| formula | space group | system | functional | result |
|---|---|---|---|---|
| HfZr2TaSi4 (hafnium zirconium tantalum silicide) | #25 | - | PW91 | density of states within about 0.2 eV of the Fermi energy 0.474 states/eV per atom |
| hexagonal yttrium disilicide | - | - | vdW-DF-cx | density of states within about 0.2 eV of the Fermi energy 0.611 states/eV per atom; Fermi velocity averaged over the Fermi surface 6.698 10⁵ m/s |
| LiCuAl2 intermetallic | #225 | at the lattice parameters of LiPdAl2 | PBEsol | density of states within about 0.2 eV of the Fermi energy 0.231 states/eV per atom; Fermi velocity averaged over the Fermi surface 8.918 10⁵ m/s |
| Pd4GeSi3 | #6 | +1% [100] uniaxial strain | PBEsol | density of states within about 0.2 eV of the Fermi energy 0.263 states/eV per atom |